At the LAK on r2SCAN geometries level, a Ga atom (with a share of the trapped electrons; neighbours O at 1.86, 1.90 and 1.95 Å; nearest metal Ga at 2.46 Å; 1.48 Å from the defect) at an O vacancy with one H 2.1 Å away (charge -1; as H on metal; the missing O was bonded to 3 Ga; the metals nearest to the vacant site are Ga at 1.5 Å, Ga at 1.7 Å, Ga at 2.5 Å, Ga at 3.5 Å and Zn at 3.5 Å) in non-crystalline Ga-Zn oxide of metal composition Ga:Zn = 5:1 (remark: such values missed their lab check; a learned potential made the glass; metals trap two of the electrons; the sign means little, as η is near 1) shows a ⁷¹Ga QCC (C_Q) of 19.5 MHz and an EFG asymmetry parameter η of 0.96.
At the LAK on r2SCAN geometries level, a Ga atom (bonded to 5 O; 3.45 Å from the defect) at an O vacancy holding two H (charge +2; as one H on metal and a hydroxyl; the missing O was bonded to 3 In and 1 Ga; nearest metals In at 2.1 Å, In at 2.2 Å, Ga at 2.4 Å, In at 2.4 Å and Ga at 3.7 Å) in amorphous In-Ga-Zn-O (In:Ga:Zn = 3:2:1) (remark: such values missed their lab check; a learned potential made the glass) shows a ⁷¹Ga QCC (C_Q) of -30.1 MHz.